Simulation summary

| Compound | System | Theory | Remark | Vacuum level shift relative to the unmodified surface, referenced to the electrostatic potential deep in the slab [eV] |
|---|---|---|---|---|
| amorphous HfO₂ with 15.1 HF nm⁻² adsorbed on the clean surface | periodic surface cell, 1.20 nm² in area | RPBE//r2SCAN+rVV10 | a rebuilt layer, which a real surface needn't reach; one patch of a glass that a learned potential made | 0.40 |
| wurtzite ZnO(101̄0) with 11.9 H/nm² adsorbed on the bare surface | periodic surface cell, 1.34 nm² in area | rev-vdW-DF2//r2SCAN+rVV10 | - | 0.55 |
| bare buckled-dimer Si(100), p(2×2) cell, following hydrogen adsorption to 6.8 × 10¹⁴ cm⁻² | periodic surface cell, 1.18 nm² in area | rev-vdW-DF2//r2SCAN+rVV10 | r2SCAN+rVV10 missed its lab check on level shifts | -0.32 |
| fluorinated α-Al₂O₃ (0001) surface with 15.3 bridging F/nm², after uptake of 0.7 HF/nm² | periodic surface cell, 1.37 nm² in area | rev-vdW-DF2//r2SCAN+rVV10 | - | 0.44 |
| structurally rearranged fluorine-bearing amorphous SiO₂ with 2.1 oxygen atoms per square nanometer each replaced by 2 F | periodic surface cell, 1.45 nm² in area | HSE06//r2SCAN+rVV10 | one patch of a glass that a learned potential made | 0.06 |
| (1̄11) surface of monoclinic ZrO₂, bare at first, after ligand exchange of 1.5 O per nm² at a ratio of 2 Br per O | periodic surface cell, 1.33 nm² in area | rev-vdW-DF2//r2SCAN+rVV10 | - | 0.69 |
| initially bare rutile TiO2(110), after adsorbing 0.9 HCl per nm² | 1.15 nm² cell | RPBE//r2SCAN+rVV10 | sensitive to the slab's thickness | 0.17 |
| initially bare bixbyite In2O3(111), after replacing 0.6 O per nm² by 2 Cl each | 1.78 nm² cell | RPBE//r2SCAN+rVV10 | - | 0.24 |
| Si0.5Ge0.5(100)-(2×1), with one H on each dimer atom, after replacing 6.5 H per nm² by F | 1.23 nm² cell | HSE06//r2SCAN+rVV10 | a rebuilt layer, which a real surface needn't reach; one random arrangement of the alloy; r2SCAN+rVV10 missed its lab check on level shifts | 1.12 |
| initially clean (010) facet of α-phase MoO₃ with HF adsorbed to a surface density of 3.1 × 10¹⁴ molecules/cm² | periodic surface cell, 1.29 nm² in area | rev-vdW-DF2//r2SCAN+rVV10 | the slab may be too thin | 0.04 |
| AlN(101̄0) + 4.3 H/nm² (adsorbed on the bare surface) | periodic surface cell, 0.93 nm² in area | HSE06//r2SCAN+rVV10 | - | 0.45 |